Computed values

## Si dangling bond (backed by two O and one Si) with added NH2 near the interface of SiO2 on Si0.75Ge0.25(110) strained to Si, depth in a-SiO2 = 1.4 Å, relative to interface 1
HISS results
remark: one site in one model; shallow levels aren't counted; a lower structure may be missing
stable charge state q for EF anywhere in the Si0.75Ge0.25 band gap: 0.00 e